* Ru(EtCp)2 adsorbed on amorphous Al2O3 with 7.2 F per nm², associative (non-dissociative) adsorption at 0.45 nm⁻²: rev-vdW-DF2//r2SCAN+rVV10 (remark: not checked against measurements; one small patch, and a learned potential made the glass; the surface is metastable, as it has a lower form) adsorption energy (negative if bound) -1.15 eV